rhodium aluminide (RhAl) (Pm-3m, No. 221), dissolved Li, Δμi ≤ 0 and vacancy E_f ≥ 0 as the only bounds on the rich limits, no limits from other compounds
functional: PBEsol on r2SCAN geometries
remark: the same calculation in r2SCAN missed its lab check; this route is in doubt
equilibrium activation energy of diffusion by Rh vacancies, from its most stable site (Rh-rich): 8.65 eV
equilibrium activation energy of diffusion by Rh vacancies, from its most stable site (Al-rich): 3.45 eV

rhodium silicide (RhSi) (Pnma, No. 62), dissolved Ti, Δμi ≤ 0 and vacancy E_f ≥ 0 as the only bounds on the rich limits, no limits from other compounds
functional: optB86b-vdW on r2SCAN geometries
remark: the same calculation in r2SCAN missed its lab check; this route is in doubt
equilibrium activation energy of diffusion by Rh vacancies, from its most stable site (Rh-rich): 6.96 eV
equilibrium activation energy of diffusion by Rh vacancies, from its most stable site (Si-rich): 3.83 eV